crystal  system  method  remark  effective coordination number averaged over La sites  average La bond length [Å]  average Bader charge on the lanthanum atoms [e]  average number of cation neighbors of F  average F bond length [Å]  average Bader charge on the fluorine atoms [e]
free-standing (001) slab of monoclinic (P21/c) ZrO2 with 6 cation layers  p(2×1), clean surfaces, 1 substitutional La at Zr sites with 1 F at O sites per 54 Å² cell, dopants in the surface cation layer  r2SCAN+rVV10  not checked against measurements  3.7  2.290  2.18  2  2.360  -0.81